| Crystal | Symmetry | System | Method | Remark | E_vac − EF [eV] |
|---|---|---|---|---|---|
| RhCoAl2(110) surface | Fm-3m | 8.2 Å thin film | r²SCAN | - | 4.90 |
| ordered Zr0.25Ti0.75Se2 | R-3m | atomically thin sheet, N = 2 layers | rVV10 | - | 5.53 |
| indium(I) selenide | - | film with its surfaces parallel to the (001) planes, approx. thickness 9 Å, Ag instead of the outermost In | r²SCAN | - | 4.72 |
| Ca4AgCuN2(110) surface | Amm2 | 5.7 Å thin film | r²SCAN | - | 2.95 |
| YNb2B6(10-10) surface | P6/mmm | 14.1 Å thin film | GGA-PBEsol | - | 5.03 |
| ordered Mg2.5Zn0.5Ga2(110) surface | P4/mmm | 9.3 Å thin film | rMS-RPBEl | doubtful: the cells may differ in a second way, such as a distortion that only some of them made, so their differences needn't come from the stated change | 3.76 |
| SrMgZn | - | film with its surfaces parallel to the (001) planes, slab thickness of about 8 Å, indexed in the ordered cell, Sr atoms nearest the surface replaced with Eu | LDA+U | - | 2.55 |
| Mg2RhNiSb2(010) surface | Ibam | 12.4 Å thin film | r²SCAN | - | 3.83 |
| WReS3Se | Cm | atomically thin sheet, N = 2 layers | LDA | doubtful | 4.22 |
| Y2Sb | I4/mmm | (100) surface, 8.7 Å film | r2SCAN+D3(BJ)-ATM+SOC | - | 3.21 |
| PdNiSb(110) surface | F-43m | 6.2 Å thin film | r²SCAN | - | 4.72 |
| LaUAs2 | P4/mmm | (110) surface, 5.9 Å film | GGA-PBEsol | - | 3.40 |